We ran DFT-r2SCAN on an O atom (neighbours Ga at 1.82 Å (which has 3 O), Zn at 2.00 Å (4 O), In at 2.11 Å (5 O); 2.86 Å from the defect) at an O vacancy holding one H (charge 0; as H on metal; the missing O was bonded to 1 In, 2 Ga and 1 Zn; nearest metals Ga at 1.9 Å, Zn at 2.1 Å, Ga at 2.5 Å, In at 2.7 Å and Ga at 3.3 Å) in amorphous In-Ga-Zn-O (In:Ga:Zn = 2:3:1) (remark: a learned potential made the glass; it may ionize in a larger cell; this form is never the stable one in HSE06) and found that its Ns↑ − Ns↓ in the atom's PAW sphere is 0.006 electrons and its l = 1 projected spin population in the atom's PAW augmentation sphere is 0.034 electrons.